Computed values

HSE06 on r²SCAN geometries predicts that a Ga atom (bonded to 4 O; 3.69 Å from the defect) at interstitial H (charge +1; as a hydroxyl; nearest metals Zn at 2.4 Å, In at 2.5 Å, Zn at 2.5 Å, In at 2.6 Å and Zn at 2.7 Å) in non-crystalline In–Ga–Zn oxide with [In]:[Ga]:[Zn] = 1:1:4 (remark: such values missed their lab check; a learned potential made the glass; includes a lasting rearrangement of the glass) has a quadrupole coupling C_Q of ⁷¹Ga of -28.7 MHz.

PBEsol on rescaled r²SCAN geometries gives an extra S atom in amorphous Ta2N (in one cell, at the highest saddle of the easiest endless path, with nearby atoms Ta 2.23, Ta 2.26, Ta 2.30, Ta 2.53, Ta 2.68 Å away, without zero-point energy) (remark: not checked against measurements; a most stable site has a host atom moved to another place, and a lower one may have been missed; for H in metallic glasses such barriers are mostly above the measured ones; a learned potential made the glass) an activation energy of diffusion of 4.56 eV.

rev-vdW-DF2 predicts that an ordered monolayer of the amine C4H11N (R-NH2 → RNH2*, R = butyl) on clean θ-TaN(0001) slab terminated in Ta (4.48 molecules/nm², 1 per cell) (remark: this kind of calculation missed its lab check; such tilts were far too large) has a tilt of the tails from the surface normal of 17 degrees.

HSE06 ΔSCF on r²SCAN+rVV10 geometries predicts that a surface O atom (bonded to H and 2 Al; donating an H bond to O; 2.5 Å below the adsorbate-free surface's top heavy atom) beside intact adsorbed Hf(OEt)4 on am-Al2O3 with a surface OH concentration of 7.2 per nm² (coverage = 0.45/nm2) (remark: its lab check passed, but had no case like this; one small patch, and a learned potential made the glass; the surface is metastable, as it has a lower form; a bond of the surface opens) has a core-level O 1s binding energy (from the vacuum level of the adsorbate-free surface, calibrated to one measured line) of 537.90 eV and a core-level O 1s binding-energy shift (relative to the substrate's own line) of 1.91 eV.

DFT-r2SCAN predicts that a Ga atom (bonded to 4 O; 3.87 Å from the defect) at an O vacancy with one H 4.3 Å away (charge +1; as H on metal; the missing O was bonded to 3 Ga and 1 Zn; the metals nearest to the vacant site are Ga at 2.1 Å, Zn at 2.2 Å, Ga at 2.4 Å, Ga at 2.5 Å and Ga at 3.1 Å) in amorphous InGaZnO4 of low density (5.53 g/cm³) (remark: not checked against measurements; a learned potential made the glass; the structure isn't a minimum in HSE06; without the cell's charged background, about 0.2 eV higher per unit of positive charge; with the core hole its sign may differ) has an initial-state Ga 1s binding-energy shift (relative to its element's mean in the defect-free film) of 0.31 eV and an initial-state Ga 1s binding-energy shift (relative to the same atom without the defect) of 0.13 eV.

LDA on r²SCAN+rVV10 geometries gives a free-standing (-111) film of 6 cation layers cut from monoclinic (P21/c) ZrO2 (bare, doped with 1 Hf for Zr per 44 Å² cell, dopants in the middle layers) (remark: not checked against measurements) a solution energy (taking up monoclinic HfO2 and giving off monoclinic ZrO2) of 0.017 eV per Hf and a magnitude of the change on doping in the vacuum-level step of 0.02 eV.

ωB97M-V//r²SCAN+rVV10 predicts that the reaction Zr(C2H5)2* + F* + Zn(C2H5)2(g) → Zr(C2H5)3* + ZnF(C2H5)(g) at a top Zr atom (originally bonded to 6 F) on amorphous ZrF4 (1.39 nm² cell) (remark: not checked against measurements; one site of one small amorphous model) has a reaction energy of the ligand's uptake of 1.59 eV.

r²SCAN+rVV10 predicts that a 5-atom Mn cluster on Mo(110) (lowest heaped or upright form) has a shortest Mn-Mn distance within the cluster of 2.57 Å, a shortest distance to a surface Mo atom of 2.54 Å, a net Bader charge on the cluster of 0.60 e, a net Hirshfeld spin moment on the cluster of 12.0 μB and an adhesion energy against the free cluster frozen in this shape (positive if bound) of 11.17 eV.